Simulation summary

an isolated Li⁰–Cs⁰ atom pair (lowest-lying state found, unrestricted orbitals) was studied in scalar-relativistic MP2 (remark: unlike r2SCAN's), where its net number of unpaired spins (1 Å apart) equals 0.00, its net number of unpaired spins (1.1 Å apart) equals 0.00, its net number of unpaired spins (1.2 Å apart) equals 0.00, its net number of unpaired spins (1.3 Å apart) equals 0.00, its net number of unpaired spins (1.4 Å apart) equals 0.00 and its net number of unpaired spins (1.5 Å apart) equals 0.00.